Calculated properties

Task: estimate the DFT (LDA) result for the (010) surface of Ge2STe (P21/m) (8.0 Å film) (remark: doubtful: it includes the strain energy of another functional's geometry).
Answer: surface formation energy 0.4 J m⁻²

Q: What does PET-OMat-S (machine-learned potential) give for the (101) Ti5Te4 surface (I4/m) (10.3-Å-thick slab)?
A: The surface formation energy is 1.0 J m⁻².

Task: estimate the DFT-r2SCAN result for the (0001) surface of VMo4 (R-3m) (17.9 Å film).
Answer: surface formation energy 3.3 J m⁻²

Task: estimate the mBEEF result for the (11-20) NiPtF2 surface (R-3m) (8.4-Å-thick slab) (remark: doubtful: it includes the strain energy of another functional's geometry).
Answer: surface formation energy 0.4 J m⁻²

Q: What does Stillinger-Weber (force field) give for the (110) ZnCd2Se3 surface (Cmc2_1) (12.3-Å-thick slab)?
A: The surface formation energy is 0.8 J m⁻².

Task: estimate the HSE03 result for the (101) Mg2Ba3 surface (P4/mmm) (4.2-Å-thick slab) (remark: doubtful: it includes the strain energy of another functional's geometry).
Answer: surface formation energy 0.5 J m⁻²

Task: estimate the PET-OMat-S (machine-learned potential) result for the (100) InPd2Pu2 surface (P4/mbm) (3.7-Å-thick slab) (remark: not the ground state).
Answer: surface formation energy 1.1 J m⁻²

Task: estimate the SevenNet-l3i5+D3(BJ) (machine-learned potential) result for the (100) YHOSe surface (P2_1/m) (10.3-Å-thick slab).
Answer: surface formation energy 0.6 J m⁻²

Task: estimate the DFT-HSE06 result for the (11-20) La3Ba surface (R-3m) (11.2-Å-thick slab) (remark: doubtful: it includes the strain energy of another functional's geometry).
Answer: surface formation energy 0.6 J m⁻²

Q: What does DFT-PBEsol give for the (100) Ir5Ru4V4 surface (I4/m) (4.8-Å-thick slab)?
A: The surface formation energy is 3.5 J m⁻².

Task: estimate the PET-OMat-S (machine-learned potential) result for the (100) Sn2CaTe3 surface (Immm) (11.2-Å-thick slab).
Answer: surface formation energy 0.4 J m⁻²

Q: What does r2SCAN+SOC give for the (110) Al3NiRh2 surface (P4/mmm) (8.4-Å-thick slab) (remark: doubtful: it includes the strain energy of another functional's geometry)?
A: The surface formation energy is 1.8 J m⁻².

Q: What does r2SCAN+rVV10 give for the (100) Sn2Pb3SeTe4 surface (Imm2) (8.9-Å-thick slab)?
A: The surface formation energy is 0.4 J m⁻².

Q: What does MEAM (force field) give for the (001) Co2Mn3 surface (C2/c) (8.7-Å-thick slab)?
A: The surface formation energy is 1.7 J m⁻².

Task: estimate the vdW-DF3-opt1 result for the (100) Sn7Au2Ni4 surface (C2/m) (19.7-Å-thick slab) (remark: doubtful: it includes the strain energy of another functional's geometry).
Answer: surface formation energy 1.0 J m⁻²

Q: What does HSEsol give for the (101) Al5Co3Ru2 surface (P4/mmm) (11.3-Å-thick slab) (remark: doubtful: it includes the strain energy of another functional's geometry)?
A: The surface formation energy is 3.1 J m⁻².